Task: estimate the r²SCAN result for neutral V_Na in Na2Ga2SSe3 (space group #5) (48-site supercell, all Δμ = 0 relative to the elemental phases) (remark: doubtful: it includes the strain energy of another functional's geometry).
Answer: E_f 3.40 eV

Task: estimate the BEEF-vdW result for Au substituting for Ir in RuIr (space group I41/amd) (1 in 16) (remark: doubtful).
Answer: substitutional energy 1.36 eV

Task: estimate the PBEsol+DMFT result for RhIn2 (111) (space group #225) (thickness t = 10.9 Å).
Answer: maximum PM-phase persistent d-shell moment 0.035 μ_B, max. d-shell μ_inst 1.110 μ_B and effective mass enhancement 1.053

Task: estimate the r²SCAN+D3(BJ) result for Mo2Se3Te (space group #12).
Answer: electron effective mass 0.61 m_0

Q: What does GGA-PBEsol give for MgLaZnIn (110) (space group #216) (thickness t = 10.2 Å)?
A: The work function is 3.80 eV.

Task: estimate the GGA-PBEsol result for a (010)-cut slab of VCr (~10 Å slab cut parallel to {110} of the cubic parent structure, with W occupying the outermost Cr sites).
Answer: density of states within about 0.2 eV of the Fermi energy 0.795 states/eV per atom

Task: estimate the HSE result for a two-dimensional crystal of Si2Se (space group #63) (1-layer).
Answer: theoretical min. direct gap 0.768 eV

Task: estimate the r²SCAN result for Se_S (site 2 of 2) in ScIn3S6 (space group #146) (site fraction 1/18).
Answer: unit cell dimension a 6.582 Å, c lattice constant 17.75 Å, average bond length at the dopant site (4 nearest neighbors) 2.716 Å and lattice volume change on a per-atom basis 0.693 %

Q: What does GGA-PBEsol give for LiSrZnF6 (space group #149)?
A: The lowest optical phonon frequency at Γ (imaginary shown as negative) is 81.06 cm⁻¹.

Q: What does HSE give for Mg4La5Ag (space group #123)?
A: The density of states within about 0.4 eV of the Fermi energy is 0.851 states/eV per atom.

Task: estimate the HSE result for neutral V_Si in Sn2GeSi3N8 (space group #160) (supercell of 28 atoms) (remark: doubtful: the k-mesh, or the interpolation on it, may be too coarse).
Answer: theoretical energy gap between occupied and unoccupied states 0.000 eV

Task: estimate the HISS result for LaNiO3 (010) (space group #15) (thickness t = 10.9 Å).
Answer: net magnetic moment μ 0.20 μ_B/atom